{"compound": "surface reaction CHOH_ads → CH_ads + OH_ads on tetragonal WSi2(112), Si termination", "method": "rev-vdW-DF2", "d_TS(C-O), breaking bond [Å]": 1.77, "absolute value of the transition-state imaginary frequency, frozen slab [cm^-1]": 333, "total net Bader charge of the adsorbed species in the TS geometry [e]": -1.43, "ΔE_ZPE‡ for the forward reaction [eV]": -0.04}
{"compound": "Al/Co-terminated CoAl(110) with adsorbed AlClI2", "method": "RPBE//rev-vdW-DF2", "remark": "the same calculation in rev-vdW-DF2 missed its lab check on binding energies; an adsorbate has partly split; some starts fell apart, so it may be short-lived", "ΔG_ads (harmonic approximation, 200 °C, 10 Pa) [eV]": -0.73, "ΔG_ads (harmonic approximation, 300 °C, 10 Pa) [eV]": -0.45, "ΔG_ads (harmonic approximation, 400 °C, 10 Pa) [eV]": -0.18}
{"compound": "4H-carborundum", "system": "As_Si-H_i complex, 4H polytype, charge 0, Cs symmetry, local vibrational mode: the 3rd highest of 3", "method": "PBEsol at r2SCAN's lattice", "ω_harm [cm^-1]": 1398}
{"compound": "amorphous Al2O3 surface with an OH density of 7.2 nm⁻²", "system": "reaction [C4H9O3P]H* + MoO2Cl2 → [C4H9O3P]MoOCl2(OH)* at a full inhibitor layer of butylphosphonic acid (bound by BuPO3H2 + OH* → PC4H10O3* + H2O; 5.4 per nm²), A = 1.11 nm² per cell", "method": "HSE06-D3(BJ)//r2SCAN+rVV10", "remark": "not checked against measurements; one patch of a glass that a learned potential made; the reference layer relaxed to a lower form; the slab has a lower form", "ΔE_rxn (separated reactants → adsorbed products) [eV]": -0.04}
{"compound": "splitting of surface-bound HI into adsorbed hydrogen and iodine atoms on Si-terminated tetragonal MoSi2(112)", "method": "r2SCAN+rVV10//rev-vdW-DF2", "remark": "not checked against measurements", "ΔE of reaction with adsorbates at infinite separation [eV]": -1.99}
{"compound": "a free-standing (100) film of 6 cation layers cut from β (C2/m) Ga2O3", "system": "indexed on a 12.2 × 3.0 × 5.8 Å cell, at -2% biaxial strain, bare", "method": "r2SCAN+rVV10", "remark": "not checked against measurements", "mean effective coordination number CN_eff for cation plane 1 from the top surface and its counterpart from the bottom surface": 4.5, "mean effective coordination number CN_eff for cation plane 2 from the top surface and its counterpart from the bottom surface": 4.9, "mean effective coordination number CN_eff for cation plane 3 from the top surface and its counterpart from the bottom surface": 4.9}
{"compound": "Bi-doped Ge (Fd-3m, 2.0×10²⁰ cm⁻³, 0.463 at.% substitutional Bi)", "system": "regularly spaced neutral dopants, constrained to the pristine r2SCAN cell, no SO coupling, CBM assigned to the L point", "method": "TASK on r2SCAN geometries", "remark": "not checked against measurements", "CBM-referenced Gamma-valley energy of the dopant-free host [eV]": -0.077, "change with doping in the energy of the zone-centre valley relative to the conduction band edge [eV]": 0.005, "Δ-valley energy at 0.81 Γ–X relative to the CBM (undoped) [eV]": 0.439, "energy shift upon doping of the conduction valley at 0.81 of the Γ–X distance, measured from the band edge [eV]": -0.011}
{"compound": "loss of one H atom from adsorbed CH3CH(CH2)CH3 to the Al/Ni-terminated NiAl(110) surface, leaving CH3CH(CH)CH3* and H*", "method": "rev-vdW-DF2", "d_TS(C-H), breaking bond [Å]": 1.82, "absolute value of the transition-state imaginary frequency, frozen slab [cm^-1]": 677, "total net Bader charge of the adsorbed species in the TS geometry [e]": -0.90, "ΔE_ZPE‡ for the forward reaction [eV]": -0.14}
{"compound": "clean Cu(111)", "system": "reaction Ru(tmm)(CO)3 → Ru(CO)3* + tmm* (Ru(tmm)(CO)3 = tricarbonyl(trimethylenemethane)ruthenium) at a full inhibitor layer of benzenethiol (bound by PhSH → C6H5S* + ½ H2; 5.4 per nm²), lateral cell area 1.48 nm², under 10 Pa of gas", "method": "transition-state theory on r2SCAN+rVV10", "remark": "not checked against measurements; a surface atom is drawn up, over an unknown barrier; from a constrained structure, not a true saddle; its electronic state is in doubt; with estimated vibrations", "base-10 logarithm of the Arrhenius A factor for reaction from the adsorbed precursor state in s⁻¹ at 250 °C": 13.3, "log10 of the rate constant from the adsorbed state in s⁻¹ at 250 °C": -22.8}
{"compound": "polar orthorhombic (Pca21) Hf0.25Zr0.75O2 with Ce on 3.12% of the cation sites", "system": "stress-free, one quasi-random Zr24Hf7CeO64 cell, single domain, axis 1 the long one and 3 along the polarization as counted from fluorite", "method": "PBEsol", "remark": "not checked against measurements", "piezoelectric stress constant e33 [C/m²]": -1.57, "piezoelectric stress constant e31 [C/m²]": -1.54, "piezoelectric stress constant e32 [C/m²]": -1.71, "piezoelectric stress constant e15 [C/m²]": -0.23, "piezoelectric stress constant e24 [C/m²]": 0.75}
{"compound": "polar orthorhombic (Pca21) HfO2 with Sc on 12.5% of the cation sites and F on 6.25% of the anion sites", "system": "stress-free, one quasi-random Hf28Sc4O60F4 cell, uniform polarization reversal with the polar and spacer layers swapping roles", "method": "r2SCAN+rVV10", "remark": "not checked against measurements", "energy difference between the reversed and initial states at fixed dopant positions [meV per formula unit]": 57.3, "switched charge density along c divided by two (P_s) [μC/cm²]": 50.2}
{"compound": "clean Pt(111)", "system": "one impact of a neutral 4 eV Xe atom, impact at 45° to the surface normal on a slab at 0 K, incoming line at perpendicular distances of 0.70 and 1.57 Å from two uppermost Pt atoms, depth positive below the highest host atom and negative above", "method": "r2SCAN molecular dynamics", "remark": "one trajectory, not a mean", "projectile depth position (t = 167.1 fs) [Å]": -1.94, "projectile depth position (t = 179.1 fs) [Å]": -1.98, "projectile depth position (t = 215.1 fs) [Å]": -2.33, "projectile depth position (t = 251.1 fs) [Å]": -2.79, "projectile depth position (t = 323.1 fs) [Å]": -3.76, "projectile depth position (t = 359.1 fs) [Å]": -4.23}